Simulation summary

Cu (Fm-3m), adsorbed atomic I on the (100) surface, unreconstructed, with the step along [011], on the vicinal (9 -1 1) surface with terraces 11.4 Å wide, one I per 7.6 Å of step, with I in the terrace's middle, bonded to 4 Cu of the terrace | PBEsol | height above the unrelaxed terrace 1.96 Å | shortest I-Cu distance 2.66 Å
Ir (Fm-3m), solute Mo on the (111) surface, unreconstructed, with the B step (close-packed, with a triangular microfacet), on the vicinal (332) surface with terraces 12.5 Å wide, one Mo per 8.1 Å of step, with Mo in place of a top-layer Ir atom in the terrace's middle | PBEsol | height above the unrelaxed terrace -0.07 Å | shortest Mo-Ir distance 2.63 Å